At the DFT-r2SCAN level, an O atom (neighbours Ga at 1.89 Å (which has 4 O), In at 2.05 Å (4 O), In at 2.10 Å (5 O); 2.53 Å from the defect) at an O vacancy (charge +2; the missing O was bonded to 3 In and 1 Ga; nearest metals In at 2.2 Å, Ga at 2.3 Å, In at 2.5 Å, In at 2.6 Å and Ga at 3.8 Å) in amorphous In-Ga oxide (In:Ga = 1:1) (remark: not checked against measurements; a learned potential made the glass; without the cell's charged background, about 0.2 eV higher per unit of positive charge; with the core hole its sign may differ) shows an initial-state ΔBE(O 1s) vs. the O mean in the defect-free film of 0.95 eV and an initial-state ΔBE(O 1s) vs. the same atom without the defect of 1.04 eV. At the optB88-vdW//rev-vdW-DF2 level, NbCl$_{4}$(ads) on NbSi$_{2}$(10$\bar{1}$2) with Si termination (remark: the same calculation in rev-vdW-DF2 missed its lab check) shows an adsorption energy, with more negative values meaning stronger binding of -2.73 eV and a formation energy with Nb(s), HCl(g) and H$_{2}$(g) as reference states of -5.44 eV.